At the r2SCAN+U level, Mn3CoO8 (R-3m, rhombohedral) shows an atomic volume of 10.8 Å³ per atom.